Simulation summary

MgCuP (Pnma), neutral vacant magnesium site (Va$_\text{Mg}$), under magnesium-rich conditions / r²SCAN / formation energy before geometry optimization 1.24 eV / total magnetic moment change ΔM 0.0 Bohr magnetons
KHfS$_2$F (P2$_1$/m), vacant potassium site (Va$_\text{K}$), in the growth regime where the defect forms most readily / r2SCAN with HSE06 band edges (remark: further charges may be stable) / formation energy with the Fermi level at midgap 0.68 eV
Ni$_2$Te (P$\bar{3}$m1), (0001)-oriented surface, terminated by Te over Ni / r2SCAN+rVV10 / work function 4.24 eV
Ca$_4$ZrN$_4$ (P$\bar{1}$), (133)-oriented surface, terminated by Ca$_4$ZrN$_4$ over Ca$_4$ZrN$_4$, from the bulk band edges / HSE06 / ionisation energy 3.03 eV
chalcopyrite zinc tin nitride, aluminum incorporated on the zinc sublattice (Al$_\text{Zn}$), at the chemical potentials of the host's decomposition phases / r2SCAN with HSE06 band edges / formation energy with the Fermi level at midgap -0.49 eV
hexagonal gallium mononitride, carbon-germanium pair (C$_\text{Ga}$–Ge$_\text{Ga}$) / HSE06 / trap level E$_t$ − E$_v$ (+1/+2) 2.59 eV / trap depth E$_c$ − E$_t$ (+1/+2) 0.61 eV
HfZr$_2$N (Cmc2$_1$), (021)-oriented surface, terminated by half a layer of Zr over Hf / r²SCAN / work function 3.55 eV
Zr$_3$GeO$_8$ (I$\bar{4}$2m), (112)-oriented surface, terminated by O over O and 2 O, from the bulk band edges / r²SCAN / ionisation energy 7.45 eV